Simulation summary

Q: What does transition-state theory on optB88-vdW//r²SCAN+rVV10 (no better than guessing on published processes) give for the initial uptake of HfCl4 with no inhibitor on bare Ir(111) vs. a-SiO2 (4.1 OH/nm²) (under 10 Pa of precursor) (remark: r2SCAN+rVV10 missed its lab check on sticking probabilities; first steps on ideal surfaces, not a film's selectivity; one patch of a glass that a learned potential made; the slab has a lower form; this approach missed its lab check on selectivity; uptake on Ir(111) may be too high)?
A: The log10 of the ratio of the uptake rate on Ir(111) to that on SiO2 at 150 °C is 0.0.